Relaxed structures from a DFT study of P substituting for Al at the coincidence interface of RuAl(110) with O-terminated α-quartz SiO2(0001)

They can include metastable forms and reference structures, such as a clean host or a free molecule. Learned potentials proposed many of the starting structures, and made any amorphous part.

A slab (Al65O72PRu66Si30, net moment 1.6 μB), relaxed in r2SCAN with the first 38 atoms held:
234
Lattice="0 8.4365 0 -14.9137 0 0 0 0 36.77" pbc="T T F"
Si -7.204 1.386 15.148
Si -12.244 1.448 15.185
Si -4.684 5.603 15.159
Si -9.737 5.685 15.162
Si -14.626 5.866 15.25
Si -2.287 1.564 15.309
O -5.94 1.934 15.997
O -3.353 5.96 16.013
O -13.342 0.714 16.137
O -10.944 1.733 16.104
O -10.786 4.905 16.141
O -5.75 5.009 16.231
O -13.321 6.007 16.181
O -8.534 6.11 16.173
O -8.107 0.61 16.287
O -1.005 1.626 16.315
O -3.445 1.168 16.419
O -0.766 5.387 16.441
Al -2.356 5.418 17.439
Al -5.171 1.172 17.478
Al -14.395 1.254 17.497
Ru -10.044 3.383 17.598
Ru -6.549 3.363 17.613
Al -11.093 0.989 17.743
Al -8.234 5.227 17.739
Al -11.251 5.661 17.727
Ru -9.485 7.542 17.656
Ru -12.856 7.611 17.681
Ru -3.693 7.573 17.708
Al -8.305 1.555 17.815
Ru -0.801 3.388 17.809
Al -14.129 5.356 17.78
Ru -6.838 7.683 17.772
Al -2.236 1.227 17.909
Ru -3.743 3.349 17.896
Al -5.337 5.646 17.859
Ru -0.823 7.485 17.901
Ru -12.723 3.238 17.984
O -13.85 2.839 6.516
O -3.939 2.79 6.52
O -1.364 6.989 6.505
O -8.907 2.719 6.586
O -11.407 6.955 6.597
O -6.419 6.984 6.592
O -14.807 1.984 7.495
O -4.861 2.014 7.595
O -12.311 6.102 7.625
O -2.321 6.218 7.552
O -9.784 1.904 7.669
O -7.321 6.194 7.673
Si -13.894 3.19 8.094
Si -8.885 3.176 8.137
Si -3.903 3.24 8.072
Si -6.386 7.44 8.142
Si -1.37 7.438 8.057
Si -11.424 7.354 8.165
O -2.023 0.367 8.548
O -9.603 4.503 8.648
O -4.53 4.609 8.582
O -12.162 0.229 8.693
O -7.046 0.357 8.65
O -14.597 4.506 8.655
O -2.67 2.877 9.045
O -12.681 2.799 9.082
O -7.62 2.885 9.101
O -10.179 7.028 9.141
O -5.139 7.108 9.112
O -0.158 7.075 9.058
Si -2.125 1.498 9.686
Si -14.579 5.693 9.74
Si -4.608 5.717 9.746
Si -12.166 1.428 9.768
Si -7.102 1.506 9.776
Si -9.632 5.644 9.783
O -10.678 1.659 10.346
O -13.098 5.897 10.349
O -0.686 1.807 10.356
O -8.163 5.869 10.413
O -3.164 5.987 10.425
O -5.651 1.75 10.451
O -3.145 0.978 10.83
O -8.156 1.051 10.916
O -5.642 5.191 10.874
O -13.168 1.052 10.991
O -10.643 5.183 10.966
O -0.664 5.326 10.96
Si -4.581 1.187 11.531
Si -9.639 1.252 11.515
Si -7.1 5.387 11.538
Si -14.644 1.339 11.579
Si -12.116 5.462 11.561
Si -2.138 5.508 11.582
O -5.073 8.215 12.143
O -0.334 0.001 12.245
O -7.545 3.987 12.212
O -2.605 4.081 12.176
O -10.071 8.3 12.213
O -12.646 4.136 12.306
O -9.652 2.457 12.59
O -12.093 6.668 12.631
O -4.418 2.253 12.74
O -14.619 2.487 12.719
O -7.029 6.535 12.671
O -2.111 6.603 12.781
Si -8.616 3.459 13.312
Si -3.534 3.455 13.337
Si -6.039 7.633 13.307
Si -11.106 7.739 13.321
Si -13.642 3.555 13.438
Si -1.216 7.783 13.425
O -6.902 0.408 13.913
O -11.974 0.524 13.894
O -4.506 4.581 13.928
O -9.375 4.741 13.912
O -14.522 4.74 14.098
O -2.161 0.431 14.164
O -7.92 2.687 14.529
O -5.181 6.995 14.503
O -10.321 7.054 14.542
O -12.827 2.853 14.633
O -2.597 2.951 14.567
O -0.221 7.22 14.566
Ru -12.732 1.353 19.647
Ru -6.719 1.247 19.698
Ru -3.724 5.443 19.714
Ru -9.725 5.491 19.738
Ru -0.83 5.543 19.743
Ru -0.732 1.232 19.794
Ru -9.741 1.258 19.775
Ru -3.823 1.291 19.782
Al -8.246 3.375 19.759
Al -5.326 3.401 19.847
Ru -12.699 5.44 19.76
Ru -6.783 5.498 19.776
Al -11.222 7.582 19.755
Al -5.239 7.583 19.804
Al -14.319 3.423 19.931
Al -11.104 3.402 19.913
Al -2.228 3.352 19.894
Al -14.135 7.592 19.857
Al -8.262 7.597 19.859
Al -2.346 7.637 19.883
Al -8.212 1.247 21.867
Al -14.181 1.267 21.911
Al -11.243 1.276 21.887
Al -5.293 1.275 21.905
Al -2.282 1.256 21.891
Ru -12.711 3.381 21.927
Ru -9.696 3.364 21.942
Ru -6.78 3.383 21.893
Ru -3.778 3.369 21.916
Al -14.217 5.489 21.897
Al -11.206 5.476 21.901
Al -8.26 5.503 21.903
Al -5.247 5.475 21.873
Al -2.288 5.494 21.917
Ru -12.693 7.588 21.902
Ru -9.75 7.6 21.913
Ru -6.74 7.585 21.923
Ru -3.791 7.595 21.926
Ru -0.776 7.593 21.917
Ru -0.797 3.375 21.973
Ru -12.719 1.242 24.025
Ru -9.722 1.276 24.003
Ru -6.759 1.262 24.017
Ru -3.775 1.262 24.002
Ru -0.787 1.265 24.005
Al -14.164 3.376 24.038
Al -11.242 3.374 24.024
Al -8.212 3.378 24.041
Al -5.293 3.371 23.999
Al -2.3 3.377 24.031
Ru -12.724 5.506 24.027
Ru -9.732 5.469 24.032
Ru -6.744 5.485 24.009
Ru -3.781 5.488 24.015
Ru -0.784 5.489 24.02
Al -14.22 7.594 24.038
Al -11.219 7.591 24.036
Al -8.262 7.587 24.032
Al -5.26 7.594 24.048
Al -2.262 7.591 24.033
Al -11.208 1.261 26.019
Al -8.232 1.231 26.078
Al -14.235 1.291 26.086
Al -5.257 1.257 26.11
Al -2.283 1.254 26.081
Ru -3.825 3.38 26.087
Ru -0.766 3.375 26.106
Al -14.226 5.463 26.108
Al -11.246 5.48 26.052
Al -8.223 5.511 26.087
Al -5.261 5.492 26.128
Al -2.272 5.501 26.109
Ru -6.755 7.591 26.148
Ru -3.736 7.589 26.138
Ru -12.63 3.361 26.25
Ru -9.682 3.376 26.231
Ru -6.812 3.373 26.2
Ru -9.825 7.581 26.244
Ru -0.725 7.607 26.237
Ru -12.786 7.599 26.284
Al -2.305 3.381 27.979
Ru -9.764 1.187 28.125
Ru -12.689 1.329 28.142
Ru -9.778 5.546 28.141
Ru -6.753 1.285 28.244
Al -14.327 3.391 28.205
Al -5.248 3.376 28.176
Ru -12.696 5.417 28.169
Al -8.145 7.586 28.234
Al -5.225 7.586 28.156
Ru -3.735 1.267 28.296
Ru -0.804 1.274 28.317
Ru -6.759 5.459 28.26
Ru -3.728 5.478 28.333
Ru -0.804 5.505 28.298
Al -2.256 7.597 28.259
Ru -8.391 3.363 28.436
Ru -10.969 3.37 28.47
Ru -11.464 7.579 28.491
Ru -14.075 7.601 28.55
P -14.111 1.193 29.959
Al -5.268 1.263 30.128
Al -5.269 5.477 30.136
Al -11.167 1.239 30.248
Al -8.315 1.325 30.154
Al -2.356 2.01 30.223
Ru -12.809 3.228 30.2
Al -2.213 4.76 30.226
Al -14.144 5.413 30.175
Al -8.337 5.352 30.166
Ru -9.681 7.56 30.219
Al -11.238 5.414 30.268

A slab (Al65O72PRu66Si30, net moment 1.8 μB), relaxed in r2SCAN with the first 38 atoms held:
234
Lattice="0 8.4365 0 -14.9137 0 0 0 0 36.77" pbc="T T F"
Si -7.204 1.386 15.148
Si -12.244 1.448 15.185
Si -4.684 5.603 15.159
Si -9.737 5.685 15.162
Si -14.626 5.866 15.25
Si -2.287 1.564 15.309
O -5.94 1.934 15.997
O -3.353 5.96 16.013
O -13.342 0.714 16.137
O -10.944 1.733 16.104
O -10.786 4.905 16.141
O -5.75 5.009 16.231
O -13.321 6.007 16.181
O -8.534 6.11 16.173
O -8.107 0.61 16.287
O -1.005 1.626 16.315
O -3.445 1.168 16.419
O -0.766 5.387 16.441
Al -2.356 5.418 17.439
Al -5.171 1.172 17.478
Al -14.395 1.254 17.497
Ru -10.044 3.383 17.598
Ru -6.549 3.363 17.613
Al -11.093 0.989 17.743
Al -8.234 5.227 17.739
Al -11.251 5.661 17.727
Ru -9.485 7.542 17.656
Ru -12.856 7.611 17.681
Ru -3.693 7.573 17.708
Al -8.305 1.555 17.815
Ru -0.801 3.388 17.809
Al -14.129 5.356 17.78
Ru -6.838 7.683 17.772
Al -2.236 1.227 17.909
Ru -3.743 3.349 17.896
Al -5.337 5.646 17.859
Ru -0.823 7.485 17.901
Ru -12.723 3.238 17.984
O -13.85 2.839 6.516
O -3.94 2.79 6.52
O -1.363 6.988 6.504
O -8.907 2.719 6.586
O -11.407 6.955 6.597
O -6.419 6.984 6.591
O -14.807 1.984 7.495
O -4.861 2.014 7.595
O -12.311 6.102 7.625
O -2.321 6.218 7.552
O -9.784 1.904 7.669
O -7.321 6.194 7.673
Si -13.894 3.189 8.093
Si -8.885 3.176 8.137
Si -3.903 3.24 8.072
Si -6.385 7.44 8.142
Si -1.37 7.438 8.056
Si -11.424 7.354 8.165
O -2.022 0.367 8.547
O -7.046 0.358 8.65
O -9.602 4.503 8.647
O -4.53 4.609 8.582
O -12.162 0.229 8.693
O -14.597 4.505 8.655
O -2.671 2.877 9.045
O -12.68 2.799 9.082
O -7.62 2.885 9.1
O -10.179 7.028 9.141
O -5.138 7.108 9.112
O -0.158 7.074 9.057
Si -2.125 1.498 9.685
Si -14.579 5.693 9.739
Si -4.608 5.717 9.746
Si -12.166 1.428 9.768
Si -7.102 1.506 9.776
Si -9.632 5.644 9.783
O -10.678 1.659 10.346
O -13.098 5.897 10.348
O -0.686 1.807 10.356
O -8.163 5.869 10.413
O -3.164 5.987 10.424
O -5.651 1.75 10.451
O -3.145 0.977 10.829
O -8.156 1.051 10.915
O -5.642 5.191 10.874
O -13.168 1.052 10.991
O -10.643 5.182 10.965
O -0.663 5.326 10.961
Si -4.581 1.187 11.53
Si -9.639 1.252 11.515
Si -7.1 5.387 11.538
Si -14.644 1.339 11.578
Si -12.115 5.462 11.56
Si -2.138 5.508 11.582
O -5.073 8.215 12.143
O -0.334 0.001 12.245
O -7.544 3.988 12.213
O -2.605 4.081 12.177
O -10.07 8.3 12.214
O -12.645 4.136 12.306
O -9.652 2.458 12.589
O -12.092 6.669 12.63
O -4.418 2.253 12.739
O -14.618 2.487 12.718
O -7.03 6.535 12.671
O -2.111 6.603 12.78
Si -8.616 3.46 13.312
Si -3.533 3.455 13.337
Si -6.039 7.633 13.307
Si -11.105 7.739 13.32
Si -13.642 3.555 13.438
Si -1.216 7.783 13.425
O -6.902 0.408 13.913
O -11.974 0.524 13.894
O -4.506 4.581 13.928
O -9.375 4.741 13.912
O -14.522 4.74 14.098
O -2.161 0.431 14.164
O -7.921 2.687 14.529
O -5.181 6.995 14.502
O -10.321 7.053 14.542
O -12.827 2.853 14.633
O -2.596 2.951 14.567
O -0.221 7.22 14.565
Ru -12.734 1.355 19.646
Ru -6.718 1.248 19.7
Ru -3.725 5.443 19.715
Ru -9.724 5.492 19.736
Ru -0.831 5.543 19.744
Ru -0.734 1.232 19.795
Ru -9.74 1.259 19.775
Ru -3.823 1.291 19.783
Al -8.245 3.376 19.759
Al -5.326 3.401 19.848
Ru -12.7 5.441 19.759
Ru -6.781 5.498 19.776
Al -11.222 7.583 19.753
Al -5.238 7.584 19.805
Al -14.321 3.423 19.93
Al -11.104 3.403 19.912
Al -2.23 3.351 19.895
Al -14.139 7.593 19.857
Al -8.26 7.599 19.858
Al -2.347 7.637 19.884
Al -8.213 1.249 21.87
Al -14.188 1.267 21.916
Al -11.242 1.278 21.884
Al -5.288 1.276 21.912
Al -2.284 1.257 21.898
Ru -12.712 3.381 21.923
Ru -9.695 3.367 21.941
Ru -6.779 3.382 21.894
Ru -3.778 3.368 21.918
Al -14.218 5.491 21.893
Al -11.206 5.479 21.895
Al -8.255 5.504 21.899
Al -5.246 5.476 21.875
Al -2.293 5.492 21.918
Ru -12.694 7.593 21.896
Ru -9.748 7.602 21.909
Ru -6.74 7.588 21.925
Ru -3.792 7.595 21.929
Ru -0.781 7.593 21.919
Ru -0.799 3.374 21.973
Ru -12.717 1.245 24.021
Ru -9.726 1.281 24.003
Ru -6.757 1.264 24.02
Ru -3.771 1.265 24.019
Ru -0.791 1.267 24.023
Al -14.165 3.374 24.036
Al -11.241 3.376 24.02
Al -8.211 3.378 24.042
Al -5.291 3.371 24.002
Al -2.301 3.377 24.04
Ru -12.722 5.504 24.015
Ru -9.728 5.468 24.023
Ru -6.744 5.486 24.009
Ru -3.784 5.485 24.022
Ru -0.785 5.482 24.018
Al -14.221 7.594 24.026
Al -11.213 7.592 24.022
Al -8.264 7.591 24.033
Al -5.259 7.596 24.05
Al -2.271 7.589 24.031
Al -11.216 1.269 26.026
Al -11.232 5.485 26.034
Al -8.243 1.234 26.07
Al -2.28 1.246 26.124
Al -14.224 1.281 26.097
Al -5.253 1.254 26.121
Ru -3.828 3.363 26.107
Ru -0.759 3.366 26.122
Al -14.223 5.465 26.095
Al -8.227 5.516 26.082
Al -5.258 5.489 26.13
Al -2.28 5.495 26.106
Ru -6.755 7.59 26.15
Ru -12.631 3.376 26.243
Ru -9.684 3.38 26.232
Ru -6.811 3.379 26.199
Ru -12.767 7.597 26.245
Ru -9.828 7.59 26.239
Ru -3.743 7.6 26.153
Ru -0.731 7.599 26.209
Al -2.311 3.384 27.977
Ru -9.775 1.199 28.132
Ru -12.66 1.344 28.125
Ru -12.679 5.424 28.14
Ru -9.78 5.562 28.136
Ru -6.774 1.288 28.209
Al -14.307 3.375 28.229
Al -5.258 3.367 28.191
Al -8.153 7.593 28.23
Al -5.23 7.596 28.164
Al -2.252 7.571 28.227
Ru -0.816 1.249 28.339
Ru -6.761 5.462 28.258
Ru -3.74 5.482 28.345
Ru -0.795 5.498 28.277
Ru -3.72 1.266 28.439
Ru -8.389 3.381 28.437
Ru -10.967 3.386 28.473
Ru -14.086 7.606 28.463
Ru -11.497 7.597 28.492
P -2.182 2.08 30.019
Al -2.19 4.704 30.144
Al -5.286 5.49 30.145
Al -14.039 1.157 30.166
Al -5.422 1.193 30.15
Al -8.336 1.366 30.157
Ru -12.762 3.375 30.216
Al -8.344 5.396 30.162
Al -14.119 5.567 30.16
Ru -9.697 7.596 30.207
Al -11.205 1.295 30.264
Al -11.228 5.478 30.27

A slab (Al65O72PRu66Si30, net moment 1.7 μB), relaxed in r2SCAN with the first 38 atoms held:
234
Lattice="0 8.4365 0 -14.9137 0 0 0 0 36.77" pbc="T T F"
Si -7.204 1.386 15.148
Si -12.244 1.448 15.185
Si -4.684 5.603 15.159
Si -9.737 5.685 15.162
Si -14.626 5.866 15.25
Si -2.287 1.564 15.309
O -5.94 1.934 15.997
O -3.353 5.96 16.013
O -13.342 0.714 16.137
O -10.944 1.733 16.104
O -10.786 4.905 16.141
O -5.75 5.009 16.231
O -13.321 6.007 16.181
O -8.534 6.11 16.173
O -8.107 0.61 16.287
O -1.005 1.626 16.315
O -3.445 1.168 16.419
O -0.766 5.387 16.441
Al -2.356 5.418 17.439
Al -5.171 1.172 17.478
Al -14.395 1.254 17.497
Ru -10.044 3.383 17.598
Ru -6.549 3.363 17.613
Al -11.093 0.989 17.743
Al -8.234 5.227 17.739
Al -11.251 5.661 17.727
Ru -9.485 7.542 17.656
Ru -12.856 7.611 17.681
Ru -3.693 7.573 17.708
Al -8.305 1.555 17.815
Ru -0.801 3.388 17.809
Al -14.129 5.356 17.78
Ru -6.838 7.683 17.772
Al -2.236 1.227 17.909
Ru -3.743 3.349 17.896
Al -5.337 5.646 17.859
Ru -0.823 7.485 17.901
Ru -12.723 3.238 17.984
O -13.851 2.838 6.516
O -3.94 2.79 6.52
O -1.363 6.989 6.504
O -8.907 2.719 6.586
O -11.407 6.956 6.597
O -6.419 6.984 6.591
O -14.807 1.983 7.496
O -4.861 2.014 7.595
O -12.311 6.102 7.625
O -2.321 6.218 7.551
O -9.785 1.904 7.669
O -7.322 6.194 7.673
Si -13.894 3.189 8.094
Si -8.885 3.176 8.137
Si -3.903 3.24 8.072
Si -6.386 7.44 8.142
Si -1.37 7.437 8.057
Si -11.424 7.354 8.165
O -2.024 0.366 8.549
O -9.603 4.503 8.648
O -4.53 4.609 8.582
O -12.162 0.229 8.693
O -7.047 0.357 8.651
O -14.596 4.506 8.655
O -2.671 2.877 9.045
O -12.681 2.799 9.082
O -7.62 2.885 9.101
O -10.179 7.028 9.141
O -5.139 7.108 9.112
O -0.158 7.074 9.058
Si -2.125 1.498 9.686
Si -14.579 5.693 9.739
Si -4.608 5.717 9.746
Si -12.166 1.428 9.768
Si -7.102 1.506 9.776
Si -9.632 5.644 9.783
O -10.678 1.659 10.346
O -13.098 5.897 10.349
O -0.686 1.807 10.356
O -8.163 5.87 10.413
O -3.164 5.987 10.425
O -5.652 1.75 10.45
O -3.145 0.978 10.83
O -8.156 1.051 10.916
O -5.642 5.191 10.874
O -13.168 1.053 10.991
O -10.643 5.183 10.965
O -0.664 5.326 10.96
Si -4.581 1.187 11.531
Si -9.639 1.252 11.515
Si -7.1 5.387 11.538
Si -14.644 1.339 11.578
Si -12.116 5.462 11.56
Si -2.138 5.508 11.582
O -5.073 8.215 12.142
O -0.334 0.001 12.245
O -7.546 3.987 12.212
O -2.606 4.081 12.176
O -10.071 8.3 12.213
O -12.646 4.135 12.306
O -9.653 2.457 12.59
O -12.093 6.668 12.631
O -4.419 2.253 12.74
O -14.619 2.487 12.718
O -7.03 6.535 12.671
O -2.111 6.603 12.781
Si -8.616 3.459 13.312
Si -3.534 3.455 13.337
Si -6.039 7.633 13.307
Si -11.106 7.739 13.32
Si -13.642 3.555 13.438
Si -1.216 7.783 13.425
O -6.902 0.408 13.913
O -11.974 0.524 13.895
O -4.506 4.581 13.928
O -9.375 4.741 13.912
O -14.522 4.74 14.098
O -2.16 0.431 14.164
O -7.92 2.687 14.529
O -5.181 6.995 14.502
O -10.321 7.053 14.541
O -12.827 2.853 14.633
O -2.597 2.951 14.567
O -0.221 7.22 14.565
Ru -12.732 1.354 19.647
Ru -6.719 1.248 19.702
Ru -3.726 5.443 19.714
Ru -9.722 5.493 19.737
Ru -0.832 5.543 19.741
Ru -0.734 1.232 19.794
Ru -9.739 1.259 19.776
Ru -3.825 1.292 19.783
Al -8.244 3.376 19.76
Ru -12.698 5.441 19.757
Ru -6.782 5.498 19.777
Al -11.22 7.583 19.753
Al -5.24 7.584 19.804
Al -14.32 3.422 19.929
Al -11.102 3.402 19.913
Al -5.327 3.401 19.85
Al -2.231 3.351 19.895
Al -14.137 7.594 19.855
Al -8.258 7.599 19.86
Al -2.35 7.638 19.882
Al -8.212 1.247 21.876
Al -14.186 1.266 21.911
Al -11.236 1.279 21.889
Al -5.292 1.277 21.916
Al -2.287 1.257 21.895
Ru -12.71 3.38 21.924
Ru -9.692 3.367 21.943
Ru -6.781 3.381 21.899
Ru -3.781 3.368 21.921
Al -14.215 5.492 21.883
Al -11.204 5.478 21.892
Al -8.252 5.505 21.902
Al -5.25 5.474 21.874
Al -2.297 5.492 21.913
Ru -12.691 7.595 21.894
Ru -9.745 7.602 21.91
Ru -6.738 7.588 21.928
Ru -3.797 7.596 21.928
Ru -0.782 7.593 21.911
Ru -0.798 3.375 21.971
Ru -12.717 1.246 24.02
Ru -9.72 1.281 24.015
Ru -6.758 1.262 24.033
Ru -3.774 1.263 24.018
Ru -0.791 1.264 24.01
Al -14.164 3.373 24.035
Al -11.237 3.375 24.023
Al -5.296 3.368 24.011
Al -2.3 3.376 24.036
Ru -12.722 5.505 24.006
Ru -9.726 5.471 24.018
Ru -6.742 5.486 24.017
Ru -3.79 5.485 24.016
Ru -0.782 5.487 24
Al -14.222 7.596 24.017
Al -11.21 7.595 24.021
Al -8.257 7.591 24.041
Al -2.275 7.589 24.026
Al -8.209 3.378 24.054
Al -5.262 7.597 24.06
Al -11.223 1.269 26.035
Al -11.238 5.484 26.018
Al -8.226 1.236 26.098
Al -14.229 1.287 26.095
Al -5.259 1.255 26.133
Al -2.279 1.253 26.106
Ru -3.824 3.378 26.102
Ru -0.756 3.372 26.105
Al -14.224 5.466 26.08
Al -8.231 5.511 26.079
Al -5.264 5.486 26.14
Al -2.266 5.492 26.073
Ru -12.633 3.375 26.248
Ru -9.687 3.376 26.236
Ru -6.807 3.383 26.227
Ru -12.774 7.597 26.23
Ru -9.828 7.596 26.241
Ru -6.75 7.578 26.18
Ru -3.737 7.579 26.155
Ru -0.733 7.601 26.198
Al -2.303 3.375 27.979
Ru -9.779 1.202 28.137
Ru -12.678 1.345 28.137
Ru -12.682 5.418 28.125
Ru -9.801 5.56 28.109
Al -14.325 3.38 28.238
Al -5.248 3.352 28.204
Ru -0.809 5.499 28.243
Al -8.157 7.584 28.244
Al -5.215 7.604 28.193
Ru -6.76 1.278 28.279
Ru -3.733 1.262 28.335
Ru -0.808 1.261 28.286
Ru -6.725 5.458 28.346
Al -2.245 7.593 28.254
Ru -3.739 5.473 28.37
Ru -14.084 7.602 28.437
Ru -10.963 3.383 28.491
Ru -8.397 3.384 28.461
Ru -11.49 7.601 28.465
P -5.235 5.457 30.025
Al -5.264 1.27 30.143
Al -14.131 5.561 30.135
Al -14.125 1.2 30.152
Al -8.36 1.38 30.171
Al -2.239 1.979 30.221
Ru -12.75 3.378 30.208
Al -2.066 4.714 30.22
Al -8.458 5.328 30.164
Ru -9.691 7.585 30.212
Al -11.235 1.249 30.266
Al -11.263 5.519 30.26

A slab (Al65O72PRu66Si30, net moment 2 μB), relaxed in r2SCAN with the first 38 atoms held:
234
Lattice="0 8.4365 0 -14.9137 0 0 0 0 36.77" pbc="T T F"
Si -7.204 1.386 15.148
Si -12.244 1.448 15.185
Si -4.684 5.603 15.159
Si -9.737 5.685 15.162
Si -14.626 5.866 15.25
Si -2.287 1.564 15.309
O -5.94 1.934 15.997
O -3.353 5.96 16.013
O -13.342 0.714 16.137
O -10.944 1.733 16.104
O -10.786 4.905 16.141
O -5.75 5.009 16.231
O -13.321 6.007 16.181
O -8.534 6.11 16.173
O -8.107 0.61 16.287
O -1.005 1.626 16.315
O -3.445 1.168 16.419
O -0.766 5.387 16.441
Al -2.356 5.418 17.439
Al -5.171 1.172 17.478
Al -14.395 1.254 17.497
Ru -10.044 3.383 17.598
Ru -6.549 3.363 17.613
Al -11.093 0.989 17.743
Al -8.234 5.227 17.739
Al -11.251 5.661 17.727
Ru -9.485 7.542 17.656
Ru -12.856 7.611 17.681
Ru -3.693 7.573 17.708
Al -8.305 1.555 17.815
Ru -0.801 3.388 17.809
Al -14.129 5.356 17.78
Ru -6.838 7.683 17.772
Al -2.236 1.227 17.909
Ru -3.743 3.349 17.896
Al -5.337 5.646 17.859
Ru -0.823 7.485 17.901
Ru -12.723 3.238 17.984
O -13.851 2.839 6.516
O -3.939 2.79 6.52
O -1.363 6.989 6.504
O -8.907 2.719 6.586
O -11.407 6.955 6.597
O -6.419 6.983 6.592
O -14.807 1.984 7.496
O -4.861 2.014 7.595
O -12.311 6.102 7.625
O -2.321 6.218 7.551
O -9.785 1.904 7.669
O -7.321 6.194 7.673
Si -13.894 3.19 8.094
Si -8.885 3.176 8.137
Si -3.903 3.24 8.072
Si -6.386 7.44 8.142
Si -1.37 7.438 8.056
Si -11.425 7.354 8.165
O -2.023 0.368 8.547
O -7.046 0.358 8.65
O -9.603 4.503 8.648
O -4.53 4.61 8.581
O -12.162 0.229 8.693
O -14.597 4.506 8.655
O -2.671 2.877 9.045
O -12.681 2.799 9.082
O -7.62 2.885 9.101
O -10.18 7.028 9.142
O -5.139 7.108 9.112
O -0.158 7.075 9.058
Si -2.125 1.498 9.685
Si -14.579 5.693 9.74
Si -4.608 5.717 9.746
Si -12.166 1.428 9.768
Si -7.102 1.507 9.776
Si -9.632 5.644 9.784
O -10.679 1.659 10.346
O -13.098 5.898 10.349
O -0.686 1.807 10.357
O -8.164 5.869 10.414
O -3.164 5.987 10.425
O -5.652 1.75 10.451
O -3.146 0.977 10.829
O -8.156 1.05 10.915
O -5.643 5.191 10.874
O -13.168 1.053 10.991
O -10.644 5.182 10.965
O -0.664 5.326 10.96
Si -4.581 1.187 11.531
Si -9.639 1.252 11.515
Si -7.1 5.387 11.538
Si -14.645 1.339 11.579
Si -12.116 5.462 11.56
Si -2.138 5.508 11.582
O -5.073 8.215 12.143
O -0.334 0 12.245
O -7.545 3.987 12.213
O -2.605 4.081 12.177
O -10.071 8.3 12.214
O -12.647 4.136 12.306
O -9.652 2.458 12.589
O -12.093 6.668 12.631
O -4.418 2.253 12.739
O -14.619 2.487 12.719
O -7.029 6.535 12.671
O -2.112 6.603 12.78
Si -8.616 3.459 13.312
Si -3.533 3.455 13.337
Si -6.039 7.633 13.307
Si -11.106 7.739 13.321
Si -13.642 3.555 13.438
Si -1.216 7.783 13.425
O -6.902 0.408 13.913
O -11.974 0.524 13.894
O -4.505 4.581 13.928
O -9.375 4.741 13.912
O -14.522 4.74 14.098
O -2.16 0.431 14.164
O -7.921 2.687 14.529
O -5.181 6.995 14.503
O -10.321 7.054 14.542
O -12.827 2.853 14.633
O -2.596 2.951 14.567
O -0.221 7.22 14.566
Ru -12.735 1.354 19.648
Ru -6.718 1.249 19.699
Ru -3.723 5.442 19.716
Ru -9.724 5.491 19.735
Ru -0.832 5.542 19.746
Ru -0.734 1.233 19.798
Ru -9.741 1.259 19.774
Ru -3.82 1.292 19.785
Al -8.244 3.376 19.76
Al -5.323 3.401 19.85
Ru -12.702 5.44 19.759
Ru -6.781 5.497 19.775
Al -11.223 7.583 19.752
Al -5.236 7.584 19.803
Al -14.322 3.422 19.934
Al -11.105 3.402 19.912
Al -2.229 3.351 19.897
Al -14.14 7.593 19.853
Al -8.258 7.599 19.856
Al -2.346 7.637 19.882
Al -8.21 1.248 21.871
Al -14.188 1.267 21.919
Al -11.247 1.277 21.884
Al -5.284 1.275 21.909
Al -2.283 1.257 21.905
Ru -12.714 3.38 21.928
Ru -9.696 3.365 21.94
Ru -6.776 3.383 21.895
Ru -3.774 3.369 21.923
Al -14.221 5.489 21.898
Al -11.212 5.478 21.892
Al -8.254 5.504 21.899
Al -5.24 5.476 21.873
Al -2.292 5.492 21.925
Ru -12.7 7.592 21.892
Ru -9.749 7.601 21.9
Ru -6.735 7.588 21.917
Ru -3.787 7.596 21.925
Ru -0.78 7.593 21.916
Ru -0.801 3.374 21.98
Ru -12.723 1.243 24.03
Ru -9.734 1.274 23.997
Ru -6.743 1.265 24.02
Ru -3.773 1.263 24.026
Ru -0.789 1.265 24.026
Al -14.167 3.373 24.045
Al -11.245 3.374 24.026
Al -8.212 3.377 24.035
Al -5.28 3.371 24.008
Ru -12.727 5.503 24.023
Ru -9.737 5.474 24.011
Ru -6.73 5.484 24.008
Ru -3.782 5.487 24.03
Ru -0.787 5.483 24.027
Al -14.227 7.592 24.027
Al -11.225 7.592 24.001
Al -8.252 7.591 24.009
Al -5.253 7.596 24.036
Al -2.266 7.591 24.032
Al -2.301 3.375 24.056
Al -11.217 1.26 26.036
Al -8.232 1.282 26.023
Al -11.228 5.488 26.037
Al -8.221 5.467 26.021
Al -14.23 1.284 26.113
Al -5.269 1.255 26.149
Al -2.281 1.258 26.124
Ru -3.833 3.375 26.122
Ru -0.752 3.375 26.129
Al -14.225 5.464 26.113
Al -2.282 5.491 26.125
Ru -3.745 7.592 26.141
Ru -9.689 3.376 26.22
Ru -6.802 3.373 26.215
Al -5.273 5.494 26.153
Ru -12.763 7.594 26.248
Ru -9.775 7.591 26.219
Ru -6.788 7.593 26.175
Ru -0.731 7.592 26.221
Ru -12.63 3.372 26.263
Al -2.297 3.374 28
P -8.245 7.594 27.982
Ru -9.728 1.192 28.099
Ru -12.664 1.344 28.145
Ru -12.666 5.406 28.147
Ru -9.726 5.557 28.097
Al -5.321 3.374 28.195
Al -5.152 7.593 28.18
Ru -6.855 1.131 28.276
Ru -0.809 1.25 28.302
Al -14.314 3.374 28.279
Ru -0.807 5.499 28.302
Ru -6.855 5.619 28.277
Al -2.262 7.592 28.269
Ru -3.764 1.286 28.357
Ru -8.351 3.375 28.421
Ru -3.763 5.462 28.361
Ru -11.448 7.591 28.446
Ru -10.936 3.377 28.494
Ru -14.053 7.593 28.46
Ru -9.369 7.591 30.003
Al -5.333 1.275 30.141
Al -5.334 5.466 30.142
Al -11.155 1.143 30.216
Al -14.107 1.244 30.158
Al -8.391 1.617 30.228
Al -2.219 1.976 30.233
Ru -12.655 3.372 30.23
Al -2.209 4.768 30.233
Al -8.391 5.131 30.229
Al -14.106 5.503 30.16
Al -11.154 5.602 30.217
